Computed values

B interstitial at the Al-terminated θ-CuAl₂(001)–N-terminated WC-type TaN(0001) coincidence interphase boundary, 1 solute per 1.08 nm², 3:15 surface unit cell match, twist angle 15°, TaN strain 0.1% and -3.7% by DFT-r2SCAN (remark: not checked against measurements; an idealized interface, with no sites tried inside the TaN) → segregation energy from an interstitial site in bulk CuAl2 (negative if bound) (most stable site) -0.61 eV